Computed values

GGA-PBE run on aluminum indium nitride (AlIn₂N₃) (space group Cmc2₁) (remark: doubtful: it includes the strain energy of another functional's geometry) finished: mixing energy relative to AlN and InN in the P63mc structure = 15.46 meV/atom
LDA run on hafnium titanium sulfide (Hf₂TiS₆) (space group P3̄m1), indium dopant on a hafnium site (InHf), 12.5% In (remark: doubtful) finished: total magnetic moment per cell = 0.031 μB, largest local magnetic moment (spin contribution) = 0.002 μB